monoclinic Sr2Co2Ge2N (space group C2/m) by r2SCAN meta-GGA => E_form -0.52 eV/atom
SnAs2S6 (space group R3), (0001) surface by r2SCAN+rVV10 => E_surf 0.14 J/m2
orthorhombic CuSiON(011) surface (space group Pmc2_1) by r2SCAN meta-GGA (remark: may be polar) => E_surf 1.77 J/m2
orthorhombic BaSrZnP2(130) surface (space group Cmc2_1) by r2SCAN+rVV10 => ionization potential 3.02 eV
rhombohedral La6IrO12 (space group R-3) by r2SCAN meta-GGA => total magnetic moment per atom 0.00 μB/atom
orthorhombic Ti4BN2 (space group Cmcm) by r2SCAN with the coupling to phonons => γ (r2SCAN) 7.32 mJ/(mol K²)
cubic IrSbTe (space group P2_13) by HSE06 hybrid DFT => computed Eg (direct) 1.61 eV
BaIn5 (space group P6/mmm) by r2SCAN with the coupling to phonons => γ (r2SCAN) 16.05 mJ/(mol K²)
orthorhombic CdGaSbS (space group Pmn2_1) by r2SCAN+rVV10 => total magnetic moment per atom 0.00 μB/atom
monoclinic Rh3Si5 (space group P2_1/c) by r2SCAN meta-GGA => mass per unit volume 6.41 g cm⁻³, ΔE vs. competing phases 30 meV per atom, E_coh 5.57 eV/atom
tetragonal MnGa2S4 (space group I-4) by r2SCAN, Reuss's bound at 300 K => r2SCAN Reuss-averaged bulk modulus at 300 K 43.3 GPa
tetragonal Li2PbGeS4 (space group I-42m) by r2SCAN meta-GGA => E_form -0.95 eV/atom
ilmenite-type NaNbO3 (space group R-3) by Boltzmann equation in r2SCAN+rVV10 => relative coherence contribution to the lattice thermal conductivity at 300 K (BTE, r2SCAN) 6.46 %, ratio of largest to smallest principal lattice thermal conductivity at 300 K from the phonon Boltzmann equation at the r²SCAN level 2.03, lowest directional κL at 300 K (r2SCAN, phonon BTE) 3.32 W/(m K), average relative linewidth ⟨Γ/ω⟩ at 300 K from the r2SCAN phonon Boltzmann equation 2.41 %, average κ_lat (r2SCAN+vdW, 300 K) 5.61 W/(m K)
orthorhombic Ag2SiO3 (space group Cmc2_1) by TASK => computed Eg^dir − Eg (TASK) 0.18 eV
LaRh2B2C (space group I4/mmm) by phonons alone in r2SCAN, at 300 K => electron mean free path λ at 300 K (r2SCAN, with any SOC correction) 10.0 nm, electron-phonon resistivity ρe-ph at T = 300 K 15.79 uOhm cm
tetragonal Fe8Zn(101) surface (space group I4/mmm) by r2SCAN meta-GGA => E_surf 2.32 J/m2
tetradymite-type Sb2Te2Se (space group R-3m), temperature: 300 by Boltzmann equation in the hybrid HSE06+D3 (remark: k-mesh untested) => average lattice thermal conductivity at 300 K from the Boltzmann transport equation (HSE06) 2.36 W/(m K), HSE06-BTE phonon thermal conductivity at 300 K, minimised over all directions 0.70 W/(m K), κL,max/κL,min at 300 K (HSE06, BTE) 4.55
monoclinic LaAs2 (space group P2_1/c) by r2SCAN+rVV10 => bulk elastic modulus 68 GPa
ThAl2 (space group P6/mmm) by r2SCAN meta-GGA => modulus of rigidity (G) 64 GPa, Young's modulus E 156 GPa
D019 WIr3 by r2SCAN meta-GGA => spectral bandwidth of optical hyperbolicity 0.00 eV, chroma C* 3, L* 80.1, a* (+ red, − green) -2, yellowness (b*) -2, smallest principal value of ħω_p 4.82 eV
orthorhombic Ca3Zr2O7 (space group Cmc2_1) by r2SCAN meta-GGA => mass per unit volume 4.26 g cm⁻³, ΔE vs. competing phases 24 meV per atom, E_coh 6.64 eV/atom
cubic V3Zn (space group Pm-3n) by r2SCAN meta-GGA => total magnetic moment per atom 0.00 μB/atom
Cu2GeTe2S (space group Imm2) by r2SCAN+rVV10 => mass per unit volume 5.76 g cm⁻³, ΔE vs. competing phases 57 meV per atom, E_coh 3.56 eV/atom, total DOS at the Fermi energy 0.21 per eV per atom
monoclinic Zr3AsTe3 (space group P2_1/m) by r2SCAN+rVV10 => volume 25.9 Å³ per atom
rhombohedral GeTe by r2SCAN+rVV10, quasi-harmonic to first order => axial thermal expansivity (1/c)(dc/dT) at 300 K from the r2SCAN meta-GGA 8.1 ppm/K; vs expt.: linear thermal expansion coefficient = 23 10⁻⁶/K (298 K)
BaSb2B2O7 (space group R32) by r2SCAN meta-GGA => bulk elastic modulus 83 GPa
NdGaTe2 (space group R-3m), temperature: 300, mass of: Ga, mass: 2.0 by Boltzmann equation in r2SCAN+rVV10, with Ga's mass set to 2 (remark: without scattering by electrons) => κl,avg (300 K, BTE, r2SCAN, mass of one element modified) 2.48 W/(m K), largest principal value of the r2SCAN BTE lattice thermal conductivity tensor at 300 K with the mass of one element artificially altered 2.70 W/(m K), smallest principal component of the lattice thermal conductivity tensor at 300 K from the Boltzmann transport equation with r²SCAN and a modified mass for one element 2.03 W/(m K), κL,max/κL,min at 300 K (r²SCAN, BTE, mass of one element modified) 1.32, orientationally averaged lattice thermal conductivity κl at 300 K with monoisotopic elements and mass substitution on one species (Peierls–Boltzmann equation, r2SCAN) 2.51 W/(m K), κph,a (300 K, r2SCAN BTE, modified mass for one atomic species) 2.70 W/(m K)
cubic ScMg2Zn (space group F-43m) by r2SCAN meta-GGA => volume 19.6 Å³ per atom
tetragonal YMgSn(110) surface (space group I4/mmm) by r2SCAN meta-GGA => E_surf 0.99 J/m2
monoclinic Na3TlFe2O6 (space group C2/m) by r2SCAN+U => volume 11.6 Å³ per atom
cubic Ni7Cu (space group Fm-3m) by r2SCAN, from the optical spectrum => plasma frequency ωp of the free electrons 6.71 eV
rhombohedral Zr3NbC4 (space group R-3m) by r2SCAN, for the best-conducting or the mean polarisation (remark: above a zero of ε1 at 1.25 eV that is too damped to count) => energy ħω_pl of the lowest plasma resonance (highest-conductivity or mean polarisation) 16.73 eV